First-principles data

SiO2 on Si(001) (model 2), Si dangling bond (backed by three Si, a centre of the Pb family) near the interface, 1.1 Å into the Si from interface 1 / HISS (remark: one site in one model; one charge is only metastable; the same calculation in HSE06 failed its lab check) / transition level above valence band of Si (+1/0) -0.01 eV
zinc-blende-type GaN alloyed with In at a cation fraction of 8.33%, stress-free, one quasi-random Ga44In4N48 cell / DFT-LDA (remark: not checked against measurements) / lattice constant a 4.496 Å